Calculated properties

formula, symmetry, system, theory, remark, result
tetragonal yttrium dicarbide, I4/mmm, -, optB88-vdW, -, N(E) within ~0.4 eV of E_F 0.268 states/eV per atom
BaSr2Pd, Cmcm, -, hybrid DFT (HSE06), -, N(E) within ~0.4 eV of E_F 0.614 states/eV per atom
La2PdCu3As4, P-4m2, "Ba substituting for La, 1 in 8", MACE-MPA-0 (machine-learned potential), -, substitution energy E_sub 0.9 eV
Mg3WO6, P21/c, "(001) surface, 11.3 Å film", hybrid DFT (HSE06), -, conduction band minimum below the vacuum level 2.2 eV
Cd8S3Se5, P3m1, "neutral Se vacancy (site 1 of 5), 48-atom cell, from the pure elements", DFT-LDA, doubtful: it includes the strain energy of another functional's geometry, formation energy E_f 3.2 eV
Pb3Cd2S5, C2/m, "Ga substituting for Pb (site 1 of 2), 1 in 9", HLE17, -, calculated max. energy gap near E_F 1.155 eV; calculated HOMO-LUMO energy gap ΔE_HL 0.000 eV
Sr2HfTiO6, C2/m, "neutral hafnium-on-strontium antisite defect, calculated in a cell of 30 atoms", DFT (r2SCAN), -, total spin magnetic moment of the cell 2 Bohr magnetons; highest spin moment of any atom 0.675 Bohr magnetons
Sc3Ru2Al (101) surface, P4/mmm, d_slab = 9.2 Å, hybrid DFT (HSE06), -, N(E) within ~0.2 eV of E_F 0.539 states/eV per atom